r2SCAN shifted to the HSE06 gap gives TlGa2F9 in P321 a refractive index perpendicular to the c axis at 589 nm of 1.54 and a RI at 589 nm (along c) of 1.57.